Computed values

At the r2SCAN-D4/SMD//B3LYP-D4 level, Si-Si bond cleavage in Si(SiH3)(OH)2-SiH3 (a cluster model of silicon) by H2F3⁻ in aqueous solution (3 further explicit waters, etchant at 1 mol/L, associative path) (remark: this method missed its lab check) shows a G(reactant complex) − G(separated reactants) at 25 °C of 1.7 kJ/mol, a relative Gibbs free energy of TS1 (Si-F bond forming and 3 H transfers, 25 °C, separated reactants set to zero) of 35.1 kJ/mol, a relative Gibbs energy of the intermediate adduct (25 °C, separated reactants taken as zero) of 22.3 kJ/mol, a second transition-state free energy at 25 °C for silicon–silicon bond cleavage with 4 hydrogen transfers, referenced to infinitely separated reactants of 44.5 kJ/mol and a relative Gibbs energy of the post-reaction complex (25 °C, separated reactants as zero) of -114.8 kJ/mol.
At the scalar-relativistic ωB97M-V level, the isolated neutral B–Rb diatomic system (lowest electronic state found, relative to the separate atoms) (remark: not checked against measurements) shows an interaction energy ΔE_int at 0.4 Å of 811.0 eV, an interaction energy ΔE_int at 0.45 Å of 590.1 eV, an interaction energy ΔE_int at 0.5 Å of 439.7 eV, an interaction energy ΔE_int at 0.6 Å of 261.4 eV, an interaction energy ΔE_int at 0.7 Å of 165.9 eV and an interaction energy ΔE_int at 0.8 Å of 107.9 eV.
At the r2SCAN+rVV10 level, a 5-atom Ta cluster on bare θ-TaN(0001), ending in Ta (unreacted with the surface) (remark: this method missed its lab check; the program warned about an electronic state; the slab's magnetism may be an artefact) shows an energy of the heaped or upright form less the flat-lying form of 1.26 eV.
According to rev-vdW-DF2//r2SCAN+rVV10, the SiCl4 adsorption complex on Si0.5Ge0.5(100)-(2x1) at an hydrogen coverage of one atom per dimer atom (coverage 0.82 per nm², intact) (remark: not checked against measurements; one random arrangement of the alloy) has an E_ad (negative values indicate attraction to the surface) of -0.30 eV.
According to B2GP-PLYP-D3(BJ)//ωB97X-D3(BJ), gaseous GeH2(NH2) (name: amidodihydridogermanium) (remark: not checked against measurements) has a vertical ionisation energy (VIE) of 7.72 eV, an adiabatic ionization energy of 6.78 eV, an EA (vertical) of 0.55 eV, an adiabatic electron affinity (EA_a) of 1.31 eV and a vertical detachment energy of the anion of 2.12 eV.
At the r2SCAN level, an O atom (bonded to 2 In and 1 Ga; 2.87 Å from the defect) at an O vacancy (charge +2; the missing O was bonded to 3 In and 1 Zn; nearest metals In at 2.2 Å, In at 2.6 Å, Zn at 2.7 Å, In at 2.7 Å and In at 3.3 Å) in amorphous In-Ga-Zn oxide (In:Ga:Zn = 2:1:1) (remark: such values missed their lab check; a learned potential made the glass; includes a lasting rearrangement of the glass) shows an oxygen-17 quadrupolar coupling C_Q of 3.51 MHz and an asymmetry parameter η of the electric field gradient tensor of 0.37.
At the r2SCAN+rVV10 level, the reaction Hf(OiPr)4 → C12H27HfO4* + H* (by C-H scission; Hf(OiPr)4 = tetraisopropoxohafnium) at a full inhibitor layer of acetylacetone (enol) (bound by Hacac → C5H7O2* + ½ H2; 2.7 per nm²) on bare Cu(111) (1.48 nm² cell) (remark: not checked against measurements; an unconfirmed saddle; the inhibitors move aside, over an unknown barrier) shows an apparent barrier (transition state vs. separated reactants) of 0.05 eV, a barrier height measured from the adsorbed state of 1.04 eV and a change in transition-state energy due to the inhibitor (inhibited − uninhibited, most favorable site on each) of 1.07 eV.
At the rev-vdW-DF2 level, an ordered monolayer of the amine C12H27N (R-NH2 → RNH2*, R = dodecyl) on adsorbate-free monoclinic HfO2(-111) surface (4.58 molecules per nm², 2 per cell) (remark: not checked against measurements) shows a reaction energy per molecule relative to the uncoated surface and gas-phase molecules (negative = favorable) of -1.92 eV and an areal reaction energy ΔE/A (uncoated surface and gas as reference, ΔE < 0 favorable) of -8.8 eV/nm².
At the harmonic transition-state theory on optB88-vdW//rev-vdW-DF2 level, the reaction Al(C2H5)2* + TaI5* → Al(C2H5)2I* + TaI4* on Al-terminated Al3Ta(110) (remark: the same calculation in rev-vdW-DF2 missed its lab check on barriers; further bonds break past the saddle) shows a lg(k_rev/s⁻¹) at 300 °C, site-normalised, unit coverages of -0.3.
According to r2SCAN-D4/SMD//B3LYP-D4, Si–N bond cleavage by OH⁻ at Si(OH)2-NH in the Si(OH)2NH(SiH2NH) ring (silicon nitride cluster model) in aqueous solution (3 further explicit waters, etchant at 1 mol/L, associative path) (remark: this method missed its lab check; the change with temperature is unreliable; ωB97M-V's Si-N barriers are far below those from measured etch rates) has a log10(k_Eyring/s⁻¹) per bond at 80 °C with 1 mol/L etchant of 6.1.
At the RPBE on rescaled r2SCAN geometries level, a substrate-free layer, 0.44 nm thick, parallel to the (110) plane of Ag (space group #225) (3 atomic layers) (remark: this method missed its lab check on elements' work functions) shows a work function Φ of 4.11 eV.
According to HSE06, Ge on C's site in Si2CN4 (space group Aea2) has a zero-phonon transition energy for electron capture by the q = 0 defect of 2.92 eV, a Franck-Condon shift d_FC for capture of an electron by a center of charge 0 of 1.81 eV, a mean phonon energy ħω for electron capture at q = 0 of 62 meV, a S (Huang–Rhys, lower bound) for e⁻ capture at q = 0 of 29.0, a classical activation energy for non-radiative electron capture by a centre of charge 0 of 0.17 eV and a luminescence band maximum for radiative capture of an electron by the defect with charge 0 of 1.11 eV.